Simulation summary

According to r2SCAN+rVV10, AsH₃ on the fully Si–OH terminated 4H-SiC(0001) surface (adsorbed as the whole molecule, 1.02 per square nanometre) (remark: an idealized termination) has a smallest interatomic distance between non-bonded adsorbate As and surface O atoms of 3.21 angstrom and a maximum adsorption-induced As–H bond length change of 0.003 angstrom.